DFT results

| Compound | Symmetry | System | Method | l = 1 component of the spin population in the atom's PAW sphere [electrons] |
|---|---|---|---|---|
| rutile GeO$_2$ | P4$_2$/mnm | Cu substitutional on Ge (Cu$_\text{Ge}$), charge +1, spin 2, about C2v symmetry, nucleus: O with 3 Ge at 1.89 to 1.90 Å, 3.43 Å from the atom with the most spin, mean of 4 alike | hybrid DFT (HSE06) | 0.026 |